Task: estimate the MEAM (force field) result for cubic AlMg (Pm-3m).
Answer: total energy with respect to the CuPt structure type 1.96 meV/atom

Q: What does DFT-LDA give for RuRh (P-6m2) (remark: doubtful: it includes the strain energy of another functional's geometry)?
A: The total energy with respect to the CuPt structure type is -26.84 meV/atom.